r²SCAN+rVV10 gives Ra2CaCl6 in Fm-3m a formation energy of -2.8 eV/atom.